1. ordered In₂P₀.₅As₀.₅Bi in P4̄2m: r²SCAN ΔEf -0.17 eV atom⁻¹
2. CaInSeS in R3m: r2SCAN+SOC ΔEf -1.33 eV atom⁻¹
3. Cs2Na2Mg4AsP3 in I4mm: MS2 (remark: doubtful: it includes the strain energy of another functional's geometry) ΔEf -0.68 eV atom⁻¹
4. KLi₂F₃ in I4/mmm: r2SCAN-L ΔEf -2.97 eV atom⁻¹